Within PBEsol, a single Hf adatom on the Pd(111) surface is found to have a shortest distance to an Pd atom at the transition state of the lowest-barrier hop of 2.34 Å, a height h at the TS of the most favorable hop, above the top atom of the clean surface of 1.68 Å, a q_Bader(TS), lowest-barrier hop of 1.37 e and an absolute value of the Hirshfeld-projected spin moment on the adatom, easiest-hop TS of 0.00 μB.